DFT results

Task: estimate the PET-MAD-S 1.6 (machine-learned potential) result for Na3H2F (P-3m1).
Answer: mean atomic volume 13.0 A^3/atom

Q: What does AM05 give for K2TlInCl8 (I-4, tetragonal)?
A: The mean atomic volume is 32.5 A^3/atom.